compound & system & theory & d(O_ads–Ru_surf), shortest [angstrom] & d(C_ads–Ru_surf), shortest [angstrom] & longest intra-adsorbate O-C bond length [angstrom] & d_O–H of the adsorbed species [angstrom] \\
\hline
COOH adsorbed on Ru(0001) precovered with 1.9 chd per nm² & 1.59 nm² cell, chd: 1,3-cyclohexadiene & rev-vdW-DF2 & 2.18 & 2.03 & 1.36 & 0.98 \\